pristine TiN(100), Hf atom (bonded to 4 N, and to N of the surface) of intact adsorbed Hf(NMe2)4, θ = 0.86 nm⁻² by PBEsol ΔSCF on r2SCAN+rVV10 geometries (remark: not checked against measurements; less sure for a transition metal in a compound) → core-level Hf 4f7/2 binding-energy shift (relative to Hf bonded to 4 N in gaseous Hf(NMe2)4, after adding the adsorbate-free surface's work function) -1.36 eV